Computed values

| crystal | system | functional | remark | isotropic ²⁹Si hyperfine coupling a [MHz] | axial ²⁹Si hyperfine coupling b (A∥ = a + 2b) [MHz] |
|---|---|---|---|---|---|
| diamond cubic elemental silicon | Sn-vacancy pair (Sn(Si)–V(Si)), charge 0, spin 1, about D3d symmetry, nucleus: Si with 3 Si at 2.35 to 2.40 Å and 1 Sn at 2.86 Å, with the most spin, mean of 6 alike | HSE06 | the ground state is unsure; the isotropic part lacks core polarization | -73.0 | -11.4 |